Computed values

amorphous In-Ga oxide (In:Ga = 2:1), In atom (bonded to 5 O; to 4 O without the defect; 3.97 Å from the defect) at an O vacancy with one H 4.4 Å away (charge +1; as H on metal; the missing O was bonded to 1 In and 2 Ga; the metals nearest to the vacant site are Ga at 2.1 Å, Ga at 2.5 Å, In at 2.7 Å, In at 3.1 Å and Ga at 3.2 Å)
functional: HSE06 on r2SCAN geometries
remark: such values missed their lab check, which had only other elements; a learned potential made the glass
QCC C_Q for In-115: -359 MHz